First-principles data

[r2SCAN] TiHf2NbO8 (No. 3), ε = +1.5% along [010], all other strain components zero: calculated band-gap energy = 0.00 eV